{"formula": "H2O adsorbed on bare TaC(100)", "case": "coverage 0.78 per nm², intact", "xc": "rev-vdW-DF2", "closest bonding distance of adsorbate O to surface Ta [angstrom]": 2.36}
{"formula": "hexafluoroacetylacetone (enol) adsorbed on bare cubic TaN(100), distorted", "case": "molecular adsorption, coverage 0.65 nm⁻²", "xc": "vdW-DF2", "remark": "the thin slab distorts; the surface is metastable, as it has a lower form", "closest bonding distance of adsorbate O to surface Ta [angstrom]": 2.09}
{"formula": "adsorbed methanol on the bare (110) surface of tantalum", "case": "molecular adsorption, coverage 0.81 nm⁻²", "xc": "rev-vdW-DF2", "remark": "at best metastable, as a reacted form is lower in r2SCAN+rVV10", "closest bonding distance of adsorbate O to surface Ta [angstrom]": 2.40}